1. MoSnNa2O6 (R-3, No. 148): PBEsol bulk elastic modulus 139 GPa
2. cadmium telluride (CdTe), under biaxial strain of +1% in the (110) plane: GW (G0W0@PBE) calculated minimum direct band gap 1.349 eV [lab value: unstrained CdTe (cubic, F-43m): band gap 1.44 eV (direct)]
3. SnGeSiS6 (Cc), -1% biaxial strain in the (001) plane: PBE (remark: doubtful) hole effective mass (harmonic mean over directions) 1.367 m0
4. Sr4Mn6WO16 (I-4m2): PBE+U unit-cell edge length a 9.658 angstrom, c-axis length 9.918 angstrom
5. Si2CO6 (C222, No. 21), P = 7.5 GPa: MACE-MPA-0+D3(BJ) (machine-learned potential) cell volume per atom 11.2 Å3/atom
6. OsCdSr2O6 (Fm-3m, No. 225): AM05 net magnetization 0.20 μ_B/atom
7. SnSi3 (P3m1), at 1 GPa: PBEsol cell volume per atom 23.0 Å3/atom
8. TiSi2O6 (C222, No. 21): rVV10 cell volume per atom 16.0 Å3/atom
9. Sn2NiCoPd2Si2 (Pm, No. 6): PBEsol mass density 8.287 g/cm³, ⟨d_NN⟩ 2.384 angstrom, unit-cell edge length a 5.619 angstrom, lattice parameter b 3.522 angstrom, c-axis length 6.319 angstrom, β angle of the conventional unit cell 91.27 deg
10. potassium hexachlorostannate (K2SnCl6) (Fm-3m, No. 225), under uniaxial strain of +2.4% in the [110] direction, other dimensions fixed: LDA electron effective mass m* 0.38 m0
11. ZnMg3O4 (Cm, No. 8): AM05 calculated minimum direct band gap 2.489 eV
12. MgCd3S4 (Amm2), -3% uniaxial strain along [001]: LDA cell volume per atom 23.2 Å3/atom
13. Bi2NiTe4, 2D sheet: vdW-DF work function 4.25 eV
14. OsSbSe (P21/c), +2.4% biaxial strain in the (001) plane: PW91 (remark: doubtful) hole effective mass (harmonic mean over directions) 1.096 m0
15. Zr2Ca3O7 (I4/mmm, No. 139), lattice parameters set to Sr3Zr2O7 values: PBE calculated E_gap 3.19 eV
16. CaGe (Cmcm, No. 63), lattice parameters set to CaSi values: LDA electronic DOS in a window of about ±0.2 eV centered on the Fermi energy 0.428 states/eV per atom, average v_F 4.210 10⁵ m/s